Computed values

a free-standing (100) film of 8 cation layers cut from tetragonal (P42/nmc) ZrO2, indexed on a 3.6 × 3.6 × 5.2 Å cell, with 3 NH3 taken up on each face per 37 Å² cell by r2SCAN+rVV10 (remark: not checked against measurements) → surface stress along the cell's 5.20 Å edge (positive if tensile) -0.74 N/m, surface stress perpendicular to the cell's 5.20 Å edge (positive if tensile) 3.34 N/m, magnitude of the shear surface stress along the cell's 5.20 Å edge 0.15 N/m
Pbcn HfO2 (100) slab in vacuum (5 cation layers), indexed on a 4.9 × 5.7 × 5.2 Å cell, bare by r2SCAN+rVV10 (remark: not checked against measurements) → surface stress along the cell's 5.20 Å edge (positive if tensile) -3.99 N/m, surface stress perpendicular to the cell's 5.20 Å edge (positive if tensile) -0.74 N/m, magnitude of the shear surface stress along the cell's 5.20 Å edge 0.00 N/m
a free-standing (11-20) film of 10 cation layers cut from wurtzite (P63mc) ZnO, with 1 × (3 O replaced by 2 N) on each face per 29 Å² cell by r2SCAN+rVV10 (remark: not checked against measurements) → surface stress along the cell's 5.20 Å edge (positive if tensile) -2.65 N/m, surface stress perpendicular to the cell's 5.20 Å edge (positive if tensile) -1.53 N/m, magnitude of the shear surface stress along the cell's 5.20 Å edge 0.52 N/m